First-principles data

HSE06 ΔSCF on r2SCAN+rVV10 geometries predicts that an F atom (in F5W; bonded to W; 1.9 Å above the adsorbate-free surface's top heavy atom; one of 2 alike) of the adsorbed product of the step WF6 → WF5* + F* on clean m-HfO2(-111) (surface coverage 0.76 nm⁻²) (remark: not checked against measurements; the product may have lower forms; less sure, as electrons probably drifted into a level that the hole pulls down) has a F 1s XPS chemical shift referenced to the F atom bonded to W in the free WF6 molecule of -2.85 eV.